Computed values

W (space group No. 229), niobium on the tungsten sublattice at the γ_us configuration for (112) slip by 1/2[11-1]
functional: PBEsol on r²SCAN geometries
remark: not checked against measurements
segregation energy (on the site nearest the fault plane, negative if bound): 0.020 eV

bare RuAl(110), Cl atom (bonded to P, and to Ru of the surface) of intact adsorbed PCl3, coverage 1.00 per nm²
functional: PBEsol ΔSCF on r²SCAN+rVV10 geometries
remark: not checked against measurements; at best metastable, as a reacted form is lower
core-level Cl 2p3/2 binding-energy shift (relative to Cl bonded to P in gaseous PCl3, after adding the adsorbate-free surface's work function): -2.72 eV

the third transition state in the aqueous oxidation of the Ge-Si bond of Ge(OSiH3)(SiH3)2-SiH3 (a cluster model of SiGe under its native oxide) by H2O2, 3 further explicit waters, etchant at 1 mol/L, multistep oxidation; at this point: Ge-O forms, O-O breaks and 2 H transfers
functional: B3LYP-D4/C-PCM
Ge-Si distance (bond to the leaving group): 3.082 Å
magnitude of the imaginary frequency: 45 cm-1
Ge-O distance (forming bond): 2.920 Å
angle between the forming bond and the bond to the leaving group: 33 degrees

isolated neutral Si–Ga diatomic system, lowest electronic state found, relative to the separate atoms
functional: scalar-relativistic CCSD(T)
remark: not checked against measurements
interaction energy (0.2 Å apart): 8279.8 eV
interaction energy (0.25 Å apart): 5188.3 eV
interaction energy (0.3 Å apart): 3392.0 eV
interaction energy (0.35 Å apart): 2287.0 eV
interaction energy (0.4 Å apart): 1592.1 eV
interaction energy (0.45 Å apart): 1147.5 eV